Simulation summary

Q: What does DD-PBE0 on HSE06 geometries give for the complex formed by hafnium-site lutetium and the lithium interstitial in monoclinic HfO2 in No. 14 (charge +1, spin 1/2, about C1 symmetry, nucleus: O with 3 Hf at 2.06 to 2.14 Å, 2.65 Å from the atom with the most spin)?
A: The ¹⁷O isotropic hyperfine coupling constant is -6.25 MHz, the axial component of the ¹⁷O hyperfine tensor, (A∥ − A_iso)/2 is -10.5 MHz, the oxygen-17 quadrupole coupling constant (QCC) is 0.82 MHz and the net spin within the atom's Voronoi cell is 0.059 electrons.